- tetragonal MgGa2GeN4 in No. 121: PBEsol+D3(BJ) (remark: doubtful: it includes the strain energy of another functional's geometry) formation energy -0.73 eV per atom
- tetragonal NbAg2Au in No. 139: DFT (PBEsol) formation energy 0.21 eV per atom
- orthorhombic Cu2HgSiS2Se2 in No. 42: r2SCAN meta-GGA formation energy -0.43 eV per atom
- MgHgZn2Te4 in I-42m: AM05 (remark: doubtful: it includes the strain energy of another functional's geometry) formation energy -0.44 eV per atom